Compound & Symmetry & Case & Functional & Remark & Result & measured \\
\hline
Ag7 F48 Mn7 Sc1 Sm1 & P1, No. 1 & - & r²SCAN & 4f moments left out & magnetic moment 0.22 μB per atom & - \\
Cs$_3$Li$_2$SiSe$_2$ & No. 111 & - & HSE & - & calculated least direct gap 2.14 eV; calculated band gap with spin-orbit coupling 2.10 eV & - \\
Ni$_4$InSn$_3$ & No. 59 & - & r²SCAN & - & density 8.58 g/cm³; energy above competing phases 53 meV/atom; cohesive energy 4.02 eV/atom; states at Fermi level 0.48 per eV per atom & - \\
C$_4$H$_2$BN & No. 160 & - & r2SCAN+rVV10 & - & magnetic moment 0.00 μB per atom & - \\
KNb$_4$Si$_8$N$_{16}$ & No. 187 & - & r²SCAN & - & volume 12.6 Å³ per atom & - \\
AgZn7Al7GeP8S8 & R3m & - & DD-r2SCANH with spin-orbit coupling & - & calculated band gap 1.86 eV & - \\
PdSnTe$_3$ & No. 166 & - & r2SCAN+rVV10 & - & shear modulus 21 GPa; Young's modulus 53 GPa & - \\
orthorhombic BaNi$_2$P$_4$ & - & (121) surface, spin-paired calculation & r²SCAN & - & work function 3.87 eV & - \\
GeO$_2$ & No. 60 & - & r²SCAN & - & bulk modulus 246 GPa & GeO2 (tetragonal, P42/mnm): bulk modulus 259 GPa \\
BaTa7Ru4 & P4/nmm & - & r²SCAN & - & density 12.37 g/cm³; cohesive energy 7.08 eV/atom; states at Fermi level 0.628 per eV per atom & - \\
RaS & No. 63 & - & HSE06+D3 & - & volume 31.1 Å³ per atom & - \\
SrRuSn$_2$ & No. 63 & (170) surface & r²SCAN & - & surface energy 0.84 J/m² & - \\
Cu3PSe4 & Pmn21 & (110) surface & r²SCAN & - & ionization energy 4.82 eV & - \\
CoCu2Ga7 & P4/mnc & - & r²SCAN & - & formation energy -0.08 eV per atom & - \\
Y3IrGe2 & Cmcm & - & r²SCAN & - & density 7.45 g/cm³; energy above competing phases 61 meV/atom; cohesive energy 5.48 eV/atom; states at Fermi level 0.69 per eV per atom & - \\
MgTa$_2$O$_6$ & No. 162 & - & HSE & - & magnetic moment 0.00 μB per atom & - \\
LiCa2Mg2AlN4 & C2/m & - & r²SCAN & - & formation energy -1.07 eV per atom & - \\
HfTi2N3 & I4/mmm & (001) surface & r²SCAN & - & adsorption energy of H by r2SCAN -0.28 eV & - \\
GdNi$_7$O$_{12}$ & No. 204 & (110) surface & r²SCAN & - & adsorption energy of NH3 by r2SCAN -1.23 eV & - \\
LiAu3 & I4/mmm & - & r²SCAN & - & shear modulus 36 GPa; Young's modulus 98 GPa & - \\
Zr3Te8O22 & P-1 & - & r²SCAN & - & bulk modulus 28 GPa & - \\
Hf$_{16}$Ta$_2$CdGa$_4$C$_{12}$Bi$_4$ & No. 164 & - & r2SCAN+rVV10 & - & formation energy -0.83 eV per atom & - \\
AgZn$_2$InS$_4$ & No. 121 & - & r²SCAN & - & formation energy -0.76 eV per atom & - \\
TiGeSe$_3$ & No. 70 & (111) surface & r2SCAN+rVV10 & - & surface energy 0.30 J/m² & - \\